With PBEsol, we obtain for the (110) surface of MoB (space group I41/amd) (4.4 Å film) a specific surface energy of 3.05 J m⁻².
With WC, we obtain for a 2D sheet of Cd1 Cl4 Mn1 a net spin moment of 0.83 μ_B/atom.
With PBEsol, we obtain for Hf at the Ca position (HfCa) in cubic B6 Ca1 (space group Pm3̄m) (1 in 8) (remark: doubtful) a total magnetization of the cell of 0.275 μB and a largest local magnetic moment (spin contribution) of 0.060 μB.
With PBEsol, we obtain for rhombohedral C4 Nb3 Zr1 (space group R3̄m) a ΔEf of -0.72 eV atom⁻¹.